Ba4Sb2O (I4mm, no. 107) | r²SCAN | CBM effective mass: 0.27 m₀
SiAsH (Pnma, no. 62) | r²SCAN | CBM effective mass: 0.38 m₀
LiCH3S (P21/m, no. 11) | r²SCAN+D4 | CBM effective mass: 0.60 m₀
LiSr2BeB3O8 (P21/c, no. 14) | r²SCAN | CBM effective mass: 0.57 m₀